Formula	Case	Theory	Remark	Bader charge on the reacting Al atom in the transition state [e]	Bader charge on the reacting O atom in the transition state [e]	Bader charge on the reacting Hf atom in the transition state [e]	Bader charge on the reacting Cl atom in the transition state [e]
amorphous Al2O3 with 7.2 OH/nm²	reaction [C5H7O2]* + HfCl4 → Cl* + [C5H7O2]HfCl3* at a full inhibitor layer of acetylacetone (enol) (bound by Hacac + OH* → C5H7O2* + H2O; 3.6 per nm²), cell footprint 1.11 nm²	r2SCAN+rVV10	an unconfirmed saddle; one patch of a glass that a learned potential made; the slab has a lower form	2.56	-1.31	2.56	-0.72